First-principles data

We ran transition-state theory on rev-vdW-DF2//r²SCAN+rVV10 on the reaction O-H* + MoCl5 → O-MoCl4* + HCl at a full inhibitor layer of (dimethylamino)trimethylsilane (bound by SiMe3(NMe2) + H* → SiC3H9* + C2H7N; 2.8 per nm²), less one molecule per cell, on Cu2O(100) with 5.6 bridging OH per nm² (a model of copper's native oxide) (1.43 nm² cell, gas at 10 Pa) (remark: not checked against measurements; with estimated vibrations) and found that its log10 of the site-normalised net rate (s⁻¹) at 250 °C, parallel reactions not considered is 4.1, its log10 of the site-normalised net rate (s⁻¹) at 400 °C, parallel reactions not considered is 4.1 and its log10 of the site-normalised net rate (s⁻¹) at 550 °C, parallel reactions not considered is 3.9. When LuCoC2 [Amm2] (r2SCAN structure, axes a < b < c) is calculated with PBEsol + Boltzmann transport with a constant mean free path (remark: not checked against measurements), the transverse orbital magnetoresistance ratio averaged over three axes for field times mean free path of 100 T nm is 0.99 %, the transverse orbital magnetoresistance ratio averaged over three axes for field times mean free path of 1000 T nm is 33 %, the longitudinal Lorentz-force magnetoresistance Δρ/ρ$_0$ (three-axis mean, B × mean free path = 100 T nm) is 0.45 % and the longitudinal Lorentz-force magnetoresistance Δρ/ρ$_0$ (three-axis mean, B × mean free path = 1000 T nm) is 12 %.